Computed values

bare hexagonal La2O3(0001), Si atom (bonded to N and 3 C) of intact adsorbed SiMe3(NMe2), coverage 0.83 per nm² by r2SCAN ΔSCF on r2SCAN+rVV10 geometries (remark: not checked against measurements) -> initial-state term of the Si 2p3/2 core-level binding-energy shift relative to Si with one N and 3 C neighbours in gaseous dimethylaminotrimethylsilane 0.68 eV
α-cristobalite SiO2(101) slab with single (Q3) silanols at a coverage of 4.9 nm⁻², Si atom (in C3H9ClSbSeSi; bonded to 3 C and Se) of the adsorbed product of the step O-SbCl2* + Se(SiMe3)2 → O-SbCl(Se(SiMe3))* + SiMe3Cl (earlier: SbCl3 binds at O-H and loses Cl as HCl), at a coverage of 0.61/nm² by r2SCAN ΔSCF on r2SCAN+rVV10 geometries (remark: its lab check passed, but had no case like this; the product may have lower forms) -> Si 2p3/2 initial-state shift vs. the substrate line -1.91 eV